reactant complex (RC) for the ligand-exchange reaction Ta(C2H5)F4 + Zn(C2H5)2 → Ta(C2H5)2F3 + Zn(C2H5)F in the gas phase, calculated as a singlet; PW6B95-D3(BJ)//ωB97X-D3(BJ) (remark: not checked against measurements); enthalpy at 298 K relative to the separated reactants: -30.6 kJ/mol
c-boron nitride, Mn on the B site (Mn_B), charge 0, spin 2, about D2d symmetry, nucleus: Mn with 4 N at 1.81 to 1.82 Å, part of the defect and with the most spin; PBEsol on HSE06 geometries (remark: not checked against measurements; the ground state is unsure); quadrupole coupling eQVzz/h of ⁵⁵Mn: 24.3 MHz
transfer of one chlorine atom from Al(CH3)2Cl* to the surface, leaving Al(CH3)2*, on Al/Co-terminated CoAl(110) at an initial coverage of 14.3 Al* per nm², lateral cell area: 0.91 nm²; harmonic transition-state theory on rev-vdW-DF2 (remark: this method missed its lab check on clean surfaces' barriers; it may split as it lands; further bonds break past the saddle); log10 of the forward rate constant in s⁻¹ (200 °C): 10.6; log10 of the forward rate constant in s⁻¹ (300 °C): 11.0; log10 of the forward rate constant in s⁻¹ (400 °C): 11.3
α-Ga2O3 (R-3c) doped with Al on 6.25% of the Ga sites (2.6×10²¹ cm⁻³), neutral dopants arranged periodically, fixed undoped r2SCAN cell, without spin-orbit interaction; LAK on r2SCAN geometries (remark: the same calculation in HSE06 missed its lab check); calculated change in the band gap on doping (between the host-like band edges): 0.059 eV
zinc monoxide, vacancy-Ga pair (Vac_Zn–Ga_Zn), total magnetic moment 2 μB for q = +1 and 1 μB for q = 0; DFT (r2SCAN) (remark: less sure for a partly filled level; one charge would lose its carrier to a band; such values missed their lab check); emission width at 0 K (electron capture at charge +1): 0.29 eV
cubic cobalt monosilicide [P213, No. 198], V_Co–Cl complex, Cl coordinated by 5 Si and 2 Co, vacancy formation energy included, Cl from HCl releasing H2, removed Co referenced to elemental Co; PBEsol on rescaled r2SCAN geometries (remark: not checked against measurements); solution energy (without zero-point energy): 7.02 eV; solution energy (with zero-point energy from r2SCAN): 7.02 eV
monoclinic hafnium dioxide [P21/c, No. 14], Ta-Sr pair (Ta_Hf–Sr_Hf), charge -2, spin 1/2, about C1 symmetry, nucleus: O with 1 Ta at 2.04 Å and 2 Hf at 2.06 to 2.12 Å, 2.04 Å from the atom with the most spin; PBEsol on HSE06 geometries (remark: the sign means little, as η is near 1); quadrupole coupling eQVzz/h of ¹⁷O: 1.53 MHz
amorphous In-Ga-Zn oxide (In:Ga:Zn = 3:1:2), Zn atom (with a share of the trapped electrons; neighbours O at 1.90, 2.08 and 2.35 Å; nearest metal Ga at 2.42 Å; 2.07 Å from the defect) at an O vacancy holding one H (charge -1; as H on metal; the missing O was bonded to 1 In, 1 Ga and 2 Zn; nearest metals Ga at 2.0 Å, Zn at 2.1 Å, Zn at 2.1 Å, In at 2.5 Å and Ga at 3.3 Å); HSE06 ΔSCF on r2SCAN geometries (remark: not checked against measurements; a learned potential made the glass; it may ionize in a larger cell; metals trap two of the electrons, and in HSE06 such forms are almost never as stable as charge +1; without the cell's charged background, about 0.2 eV higher per unit of positive charge); core-level Zn 2p binding-energy shift (relative to its element's mean in the defect-free film): -0.14 eV
α-aluminium oxide [R-3c, No. 167], Ru on the Al site (Ru_Al), charge 0, spin 1/2, about C3 symmetry, nucleus: Al with 6 O at 1.85 to 1.99 Å, 3.54 Å from the atom with the most spin, mean of 3 alike; PBEsol on HSE06 geometries (remark: the isotropic part lacks core polarization); isotropic ²⁷Al hyperfine coupling a: 3.69 MHz; axial ²⁷Al hyperfine coupling b (A∥ = a + 2b): 0.74 MHz
interstitially incorporated Ir in amorphous Ta3N5, charge state +2, averaged over cells; r2SCAN+rVV10 on r2SCAN geometries (remark: not checked against measurements; a learned potential made the glass; a lower path may be missing; charge or spin leaves the guest in some cells); barrier to migrate 10 Å from its lowest site: 2.54 eV
clean niobium (110) surface, ordered monolayer of the carboxylic acid C9H18O2 (R-COOH → RCOO* + ½ H2, R = octyl), coverage 5.21 molecules nm⁻², 2 per surface cell; rev-vdW-DF2 (remark: this kind of calculation missed its lab check; such tilts were far too large; a carboxylate has bent over, and binds through its carbon too); mean tilt of the tails from the surface normal: 7 degrees
amorphous In-Ga-Zn-O (In:Ga:Zn = 3:1:1), Zn atom (bonded to 4 O; to 5 O without the defect; 2.43 Å from the defect) at an O vacancy with one H 3.9 Å away (charge +1; as H on metal; the missing O was bonded to 1 In and 3 Zn; the metals nearest to the vacant site are Zn at 2.0 Å, Zn at 2.1 Å, Zn at 2.4 Å, In at 2.5 Å and In at 3.0 Å); HSE06 on r2SCAN geometries (remark: such values missed their lab check; a learned potential made the glass); quadrupole coupling C_Q of ⁶⁷Zn: -20.7 MHz
CH2CH2I on F/Ru(0001) at an F precoverage of 11.8 atoms/nm², lateral cell area: 1.02 nm²; rev-vdW-DF2 (remark: this method missed its lab check on clean surfaces); formation energy (against CH4(g), HI(g) and H2(g)): 1.61 eV
gallium zinc oxide (amorphous, 1 Ga per 2 Zn), O atom (neighbours Ga at 1.95 Å (which has 3 O), Zn at 1.97 Å (4 O), Zn at 1.99 Å (4 O), Zn at 2.03 Å (3 O); 2.3 Å from the defect) at an O vacancy with one H 2.1 Å away (charge 0; as H on metal; the missing O was bonded to 1 Ga and 3 Zn; the metals nearest to the vacant site are Ga at 1.7 Å, Zn at 2.1 Å, Zn at 2.4 Å, Zn at 2.4 Å and Zn at 3.3 Å); HSE06 on r2SCAN geometries (remark: a learned potential made the glass; it may ionize in a larger cell; this form is never the stable one in HSE06); net s spin on the atom (in its PAW sphere): 0.012 electrons; net p spin on the atom (in its PAW sphere): 0.046 electrons
the aqueous cleavage of the Sc-O bond of Sc(OH)2(H2O)-OSc(OH)2(H2O) (a cluster model of Sc2O3) by F⁻, 3 further explicit waters, etchant at 1 mol/L, a path on which the metal first binds the new group; PBE0-D3(BJ)/SMD//B3LYP-D4 (remark: this method missed its lab check; the change with temperature is unreliable; the metal has fewer neighbors than in many solids, so may react far more easily than its film; the metal may hold too few waters; ωB97M-V's barriers on metals are below measured ones; forms with a further bridge, which can be much lower, were left out); log10 of the Eyring rate per bond in s⁻¹ (80 °C, 1 mol/L of etchant): 8.2
indium gallium oxide (amorphous, 1 In per 5 Ga), O atom (bonded to 3 Ga at 1.86 to 1.95 Å) (the lower in coupling of 2 such), defect-free, melt-quenched sample 7; LAK on r2SCAN geometries (remark: such values missed their lab check; a learned potential made the glass); quadrupole coupling C_Q of ¹⁷O: 4.73 MHz
alpha-quartz SiO2 [P3221], Ga on Si's site next to Ge on Si's site, charge +1, spin 1, about C1 symmetry, nucleus: Si with 4 O at 1.58 to 1.70 Å, 3.57 Å from the atom with the most spin; PBEsol on HSE06 geometries (remark: not a gapped ground state in this method; the isotropic part lacks core polarization); isotropic ²⁹Si hyperfine coupling a: 11.2 MHz; axial ²⁹Si hyperfine coupling b (A∥ = a + 2b): 0.15 MHz
monoclinic zirconium oxide [P21/c, No. 14], Hf-Ga pair (Hf_Zr–Ga_Zr), charge 0, spin 1/2, about C1 symmetry, nucleus: Zr with 7 O at 2.03 to 2.28 Å, 2.28 Å from the atom with the most spin; hybrid DFT (HSE06) (remark: a lower, rearranged state exists; the isotropic part lacks core polarization); axial ⁹¹Zr hyperfine coupling b (A∥ = a + 2b): 0.62 MHz
amorphous Ga-Zn oxide (Ga:Zn = 1:1), Zn atom (bonded to 4 O; 3.84 Å from the defect) at an O vacancy (charge +2; the missing O was bonded to 2 Ga and 2 Zn; nearest metals Ga at 1.8 Å, Ga at 2.0 Å, Zn at 2.1 Å, Zn at 2.6 Å and Zn at 3.4 Å); HSE06 on r2SCAN geometries (remark: such values missed their lab check; a learned potential made the glass); quadrupole coupling C_Q of ⁶⁷Zn: 19.9 MHz
the aqueous cleavage of the Si-Ge bond of Si(GeH3)(OH)2-GeH3 (a cluster model of SiGe) by F⁻, no further explicit waters, etchant at 1 mol/L, associative path; PBE0-D3(BJ)/SMD//B3LYP-D4 (remark: this method missed its lab check; in ωB97M-V/SMD it lies below a neighboring minimum, so is no barrier from that side; with so few waters the separated reactants lie too high, so the etchant seems too reactive); Gibbs energy of the second transition state relative to the separated reactants (Si-Ge breaks, 25 °C): -53.9 kJ/mol
(2×1) dimer reconstruction of silicon (100) bearing one chemisorbed hydrogen atom on each dimer atom, reaction Si-H* + SiH2(NEt2)2 → Si-NEt2* + SiH3(NEt2) (ligand's swap with surface hydrogen), lateral cell size 1.18 nm²; HSE06-D3(BJ)//r2SCAN+rVV10 (remark: its k-points omit Γ, so the gap may be too wide); calculated gap of the thin slab with its surface states (before the step): 2.12 eV; highest occupied level of the slab (before the step, relative to vacuum): -5.50 eV; lowest unoccupied level of the slab (before the step, relative to vacuum): -3.38 eV; calculated gap of the thin slab with its surface states (after the step, with any gaseous product gone): 2.07 eV; highest occupied level of the slab (after the step, with any gaseous product gone, relative to vacuum): -5.14 eV; lowest unoccupied level of the slab (after the step, with any gaseous product gone, relative to vacuum): -3.07 eV
bulk GaSb (F-43m) in which 3.12% of the antimony sites are occupied by nitrogen (impurity density 5.5×10²⁰ cm⁻³), periodically repeated neutral impurities, r2SCAN+rVV10 lattice of the pure host; DFT (r2SCAN); mean linear lattice strain if the cell were freed: -0.795 %; linear lattice strain per dopant density: -14.48 Å³
gallium monoarsenide, O-As pair (O_As–As_Ga), charge 0, spin 1/2, about C3v symmetry, nucleus: Ga with 1 O at 1.98 Å and 3 As at 2.45 to 2.51 Å, 3.82 Å from the atom with the most spin, mean of 3 alike; PBEsol on HSE06 geometries (remark: this charge is never the stable one; the cell is far too small for this state); net spin on the atom (in its Voronoi cell): 0.046 electrons
Cl diffusion in fcc Ag (bulk); DFT (r2SCAN) (remark: this method missed its lab check); activation energy including any defect formation: 1.15 eV
the reaction TiCpCl3* → Ti(cyclo[CCHCHCHCH])Cl3* + H* on Al-terminated γ-TiAl(110) precovered with 6.6 H per nm², 1.37 nm² cell; harmonic transition-state theory on r2SCAN+rVV10//rev-vdW-DF2 (remark: the same calculation in rev-vdW-DF2 missed its lab check on clean surfaces' barriers; the energy of spin polarization is rev-vdW-DF2's; the layer rearranges into a lower form than its reference; the layer has a lower arrangement that the search missed; counts from the reactant's rearranged layer; the top may be too high, as its layer is in a higher form than the reactant's; the slab's lower magnetic state isn't used; may be too fast, as any rise to the separated fragments isn't counted); log10 of the forward rate constant in s⁻¹ (200 °C): 0.0; log10 of the forward rate constant in s⁻¹ (300 °C): 2.1; log10 of the forward rate constant in s⁻¹ (400 °C): 3.7
the gas-phase ligand exchange SnCl2 + Ga(CH3)3 → Sn(CH3)Cl + Ga(CH3)2Cl; collision-limit rate theory on ωB97M-V//ωB97X-D3(BJ) (remark: not checked against measurements; no saddle was found, and the real rate may be far lower); log10 of an upper bound on the reaction probability per collision (100 °C, high-pressure limit): -0.5; log10 of an upper bound on the reaction probability per collision (200 °C, high-pressure limit): -0.4; log10 of an upper bound on the reaction probability per collision (300 °C, high-pressure limit): -0.3; log10 of an upper bound on the reaction probability per collision (400 °C, high-pressure limit): -0.3
diamond(100)-(2×1), with one H on each dimer atom, after replacing 4.0 H per nm² by Br, A = 1.01 nm² per surface cell; rev-vdW-DF2//r2SCAN+rVV10 (remark: r2SCAN+rVV10 missed its lab check on level shifts); shift of the vacuum level from the unmodified surface (against the potential deep in the slab): 1.39 eV
the reaction N2O* → N2* + O* on Rh(111) precovered with 1.3 hfac per nm², 1.57 nm² cell, hfac: hexafluoroacetylacetonate; RPBE//rev-vdW-DF2; reverse activation barrier from the separately adsorbed products: 2.76 eV; energy of the transition state relative to the gas-phase reactant: 0.57 eV
reaction Ni(acac)2(g) → Ni(s) + 3 C2H4(g) + 4 CO(g) + H2(g), acac: acetylacetonate; r2SCAN+rVV10//rev-vdW-DF2 (remark: this method missed its lab check, putting depositions too far uphill); electronic reaction energy: 7.72 eV; reaction free energy with each gas at 1 bar (200 °C): 1.79 eV; reaction free energy with each gas at 1 bar (300 °C): 0.71 eV; reaction free energy with each gas at 1 bar (400 °C): -0.37 eV
ZnF2(110) with a single extra ZnF2 formula unit, ligand transfer F* + SiHCl(CH3)2 → Cl* + SiHF(CH3)2, which hands Cl to the added Zn atom (originally bonded to 5 F), A = 1.65 nm² per surface cell; rev-vdW-DF2//r2SCAN+rVV10 (remark: r2SCAN+rVV10 missed its lab check on barriers; a more strongly bound state lies off this path; the product has a lower form); overall barrier (largest rise from any state to a later one, desorption included): 0.83 eV
hexagonal molybdenum monocarbide [P-6m2, No. 187], Y diffusing by the vacancy mechanism, Mo-site species + V_Mo pair, chemical-potential range cut off by elemental precipitation or spontaneous vacancies, stability against other compounds not imposed; RPBE on r2SCAN geometries (remark: the same calculation in r2SCAN missed its lab check; diffusion in real samples may be far faster); activation energy of diffusion with equilibrium vacancies (Mo-rich): 7.79 eV; activation energy of diffusion with equilibrium vacancies (C-rich): 7.43 eV
elementary step CCHCC(O)CH2CH2CC* + * → CH2C(O)CCHC* + CH2CC* on Ir(100); rev-vdW-DF2 (remark: this method missed its lab check); activation barrier from the adsorbed reactant: 1.41 eV